α-cristobalite SiO2(101) with 4.9 single silanols per nm², reaction O-AlCl2* + N2H4 → O-AlCl(NHNH2)* + HCl (co-reactant's ligand exchange; following O-H* + AlCl3 → O-AlCl2* + HCl; the grafted Al is bonded to one O and one OH of the surface), 1.63 nm² cell by HSE06-D3(BJ)//r2SCAN+rVV10 (remark: not checked against measurements; includes a rearrangement of the surface) => reactant E_ad (negative for exothermic adsorption) -1.26 eV